rev-vdW-DF2 run on solid Ba(C12H26O6)(hfac)2 (C12H26O6 has SMILES COCCOCCOCCOCCOCCOC), molecular crystal, space group C2/c, Z = 4 in the primitive cell finished: mean Ba-O bond length = 2.832 Å, shortest intermolecular F-H contact = 2.34 Å, shortest intermolecular O-H contact = 2.43 Å, shortest intermolecular H-H contact = 2.17 Å